Formula & Case & Functional & Remark & Change in adsorbate binding energy from the clean surface (positive = weakened, negative = strengthened) [eV] \\
\hline
CH$_3$CH(CH$_3$)OH adsorbed on Ru(0001) precovered with 2.9 tmm per nm² & 1.02 nm² cell, tmm: trimethylenemethane & rev-vdW-DF2 & this method missed its lab check on clean surfaces; it binds differently on the clean surface & 0.57 \\